Calculated properties

compound  space group  case  theory  remark  result
Si₂N₂O  -  O recoil, sinoite, lattice axes ordered c < b < a, site with 2 bonds to Si, 200-atom cell, 0 K, primary knock-on directed roughly 3° off [010], 74° from the nearest bond direction, line passing 1.6 Å from the Si atom 0.4 Å ahead, single MD trajectory, recoil energy 18.8 eV  r2SCAN molecular dynamics  -  instantaneous KE of the primary recoil (t = 312.31 fs) 0.29 eV
reaction HCl* → Cl* + H* on Al/Cu-terminated η2-CuAl(001) (axes b < c < a)  -  -  rev-vdW-DF2  this method missed its lab check  Ea from the adsorbed reactant 0.04 eV; ETS relative to the gas-phase reactant -0.29 eV
Cl-doped rutile GeO₂ (P42/mnm) with 2.08% of the O sites substituted (1.5×10²¹ cm⁻³)  -  regularly spaced neutral dopants, constrained to the pristine r2SCAN cell, no SO coupling  HSE06 on r2SCAN geometries  not checked against measurements  EF relative to the CB edge 1.318 eV
Ta₃N₅  No. 63  K replacing Ta (K(Ta)), Wyckoff position 8f, coordinated by 6 N at 2.09 Å on average  G₀W₀@r2SCAN + r2SCAN relaxation energies  a charge may not be stable; not converged with the cell's size; not checked against measurements  (4+/3+) transition level above the valence band 0.17 eV; (3+/2+) triple donor level above the valence band 0.08 eV
PtAl₂  No. 225  freestanding (100) thin film (t = 0.49 nm), 3-atomic-layer slab, Al termination on both surfaces, 300 K, current ∥ [001]  PBEsol on rescaled r2SCAN geometries  not checked against measurements  conductance per unit width in the ballistic limit 4.86 G₀/nm; ballistic electrical conductance divided by cross-section area 0.766 ×10¹⁵ S/m²; ratio of ballistic conductance per cross-sectional area to that of the bulk 0.831; electrical conductivity normalized to the bulk value for the same constant relaxation time 0.777
bare, unpassivated (110) InP  -  C atom (in C6H18N3Sn; bonded to 3 H and N; C-N 1.45 Å; one of 4 alike) of reacted Sn(NMe2)4 (split into C6H18N3Sn (on In) and C2H6N (on P)), surface coverage 0.68 nm⁻²  r2SCAN+rVV10  other products may be lower  smallest bond length d(C–H) 1.09 Å; longest C–H bond length 1.10 Å; vertical position with respect to the top non-H surface atom prior to adsorption 5.7 Å
Al,H-codoped t-ZrO₂ (P42/nmc) with 3.12% Al on the cation sublattice and 1.56% H on the anion sublattice  -  unstressed, disorder represented by a single Zr₃₁AlO₆₃H quasirandom cell  LDA  not checked against measurements  mean electronic dielectric constant 5.57
SiH₃Cl* dissociation into SiH₂Cl* and H* on Si-terminated NiSi₂(111) with 9.5 preadsorbed Cl atoms per nm²  -  periodic surface cell of 1.15 square nanometres  rev-vdW-DF2  this method missed its lab check on clean surfaces' barriers; the surface itself rearranges; the layer rearranges into a higher form than its reference, and a lower one may exist  Ea from the adsorbed reactant 1.82 eV; Ea of the reverse step, with the products adsorbed apart as the reference 1.13 eV; ETS relative to the gas-phase reactant 1.57 eV